First-principles data

Q: What does optB86b-vdW give for a (100)-oriented ZrNiSi₂ surface in Pmn2₁, #31 (5.8 Å slab) (remark: doubtful: it includes the strain energy of another functional's geometry)?
A: The surface formation energy is 1.67 J/m².

Q: What does PBE give for Al at the Si position (AlSi) (next to 2 Mo, 4 Pt and 2 Si) in MoPt₂Si₃ in Pmc2₁, #26 (substituted fraction x = 1/12)?
A: The density of states within about 0.4 eV of the Fermi energy is 0.202 states/eV per atom.